GaAs in F-43m, No. 216, sessile Lomer edge dislocation, Burgers vector 1/2⟨110⟩, line along ⟨110⟩, glide plane (001), core structure: 5/7 ring, dipole array with cores 20 Å apart | DFT-r2SCAN (remark: not checked against measurements; the crystal between the cell's cores is strongly sheared) | shortest Ga–As bond in the Ga dislocation core: 2.37 Å | max. Ga-As bond length, Ga core: 2.71 Å | shortest Ga-Ga bond length at the Ga core: 2.43 Å | maximum Ga–Ga bond length at the Ga core: 2.44 Å